First-principles data

| Compound | Space group | System | Functional | Remark | Result |
|---|---|---|---|---|---|
| Ge2HfN4 | R3m | - | r²SCAN | without LO-TO splitting | top zone-centre optical mode 891 cm^-1 |
| Y3PdAg2 | P4/mmm | - | GGA-PBEsol | - | volume per atom 22.2 A^3/atom |
| LiSc2In | Cmcm | - | HSE | - | lowest optical phonon frequency at Γ (imaginary shown as negative) 48.88 cm^-1 |
| Co3NiRu4 | Im-3m | in the Co3NiMn4 lattice | HSEsol | - | magnetic moment per atom 1.97 μB/atom |